DFT results

crystal & symmetry & functional & remark & E_mix (ref. Ga2NP and Al2NP, both Pmn21) [meV/atom] \\
\hline
AlGaNP & Pmn21, orthorhombic & HSEsol & doubtful: it includes the strain energy of another functional's geometry & 67.41 \\